DFT results

Formula, Case, Method, Remark, Result
molecule of O₂ occupying an interstice in an amorphous oxide of Ga and Zn in the atomic ratio 5:1, "at a site beside a void where it rests at charge 0 as a triplet O2 molecule, with O bonded to no metal, and O bonded to no metal, Fermi level at the conduction band minimum, against O2 gas", r²SCAN, "a learned potential made the glass; not checked against measurements, and a related check on crystals missed; without dispersion; one site in one model", formation energy (charge -1) -0.66 eV; formation energy (charge -2) -1.26 eV
CCHCHCC adsorbed on Al-terminated D023-ZrAl₃(110), -, r2SCAN+rVV10//rev-vdW-DF2, the same calculation in rev-vdW-DF2 missed its lab check, formation energy (against CH4(g) and H2(g)) 7.60 eV
C vacancy near the interface of a SiO₂ layer on 4H-SiC(11̄00), "2.0 Å into the 4H-SiC from interface 1, at a site bonded to 4 Si, Fermi level at the VBM of 4H-SiC, against graphite", r²SCAN, one site in one model; the defect moves or rebonds away from this site; includes a wider rearrangement of the stack; not checked against measurements, formation energy (charge +2) 1.98 eV
interstitial O near the SiO₂/Al₀.₂₅Ga₀.₇₅N interfaces on both polar faces, "0.5 Å into the amorphous SiO2 from interface 2, the N face, (000-1), of Al0.25Ga0.75N against SiO2, bonded to 1 Ga + 1 Si at charge +2, bonded to 1 Ga + 1 Si at charge -2, Fermi level at the VBM of Al0.25Ga0.75N, against O2 molecules", HSE06, one site in one model; includes a wider rearrangement of the stack; an unsure charge correction; its depth differs with its charge; not checked against measurements, formation energy (charge -2) 4.67 eV
Al(CH3CH(CH2)CH3)2Cp adsorbed on Al/Cu-terminated θ-CuAl2(101), -, RPBE//rev-vdW-DF2, the same calculation in rev-vdW-DF2 missed its lab check, "formation energy (against Al(CH3CH(CH2)CH3)2Cp(g)) 0.26 eV; formation energy (against Al(s), CH4(g) and H2(g)) 13.11 eV"
Mo(NH₃)I₂ adsorbate on the mixed molybdenum/nitrogen termination of beta-Mo₂N(001), -, rev-vdW-DF2, "this method missed its lab check; some starts fell apart, so it may be short-lived", "formation energy (against Mo(s), HI(g), NH3(g) and H2(g)) -4.26 eV"
interstitial H near the interfaces of the HfO₂/SiO₂ stack on Si(110), "1.2 Å into the Si from interface 1, the upper (110) face of Si against SiO2, bonded to 1 O at charge +1, bonded to 1 Si at charge -1, Fermi level at the VBM of Si, against H2 molecules", HSE06, one site in one model; its depth differs with its charge; not checked against measurements, formation energy (charge +1) 0.15 eV; formation energy (charge -1) 1.85 eV
surface-bound Ru(CH₃CH(CH₂)CH₃)F₄ on RuAl(110) with mixed aluminum–ruthenium termination, -, RPBE//rev-vdW-DF2, "the same calculation in rev-vdW-DF2 missed its lab check; some starts fell apart, so it may be short-lived", "formation energy (against Ru(s), CH4(g), HF(g) and H2(g)) 3.39 eV"